Calculated properties

H-terminated Si(111) (one H per surface Si atom), band of the scissor of CH2 bonded to C and N (mixed with the antisymmetric deformation of CH3 bonded to C; 2 modes per cell) at the reacting site after the step Si-H* + Hf(NEtMe)4 → Si-Hf(NEtMe)3* + HNEtMe, supercell cross-section 1.2 nm² / GGA-PBEsol (remark: not checked against measurements; the product may have lower forms; rough, from few k-points) / absolute IR intensity A per cell (E ∥ surface, both directions summed) 0.6 km/mol
hydroxylated α-cristobalite SiO2(101) (single silanols, 4.9 OH/nm²), band of the antisymmetric C-H stretch of CH3 bonded to N (the higher in wavenumber of 2 such; 6 modes per cell) at the reacting site after the step O-H* + SiMe2(NMe2)2 → O-SiMe(NMe2)2* + CH4, supercell cross-section 1.6 nm² / GGA-PBEsol (remark: not checked against measurements; the product may have lower forms) / surface-normal component of the infrared intensity per cell 19 km/mol